r2SCAN ΔSCF on r2SCAN+rVV10 geometries run on Si0.5Ge0.5(100) with every Si–Ge dimer saturated by OH (on Si) and H (on Ge), adjacent dimers in a row oppositely oriented, C atom (in C2H5; bonded to 3 H and C) of reacted AlEt3 (split into C4H11AlO (with OH from the slab, with no bond to the surface) and C2H5 (on Si)), θ = 0.82 nm⁻² (remark: its lab check passed, but had no case like this; one random arrangement of the alloy; other products may be lower) finished: C 1s BE (vs. E_vac of the adsorbate-free surface, one-point calibration to experiment) = 289.14 eV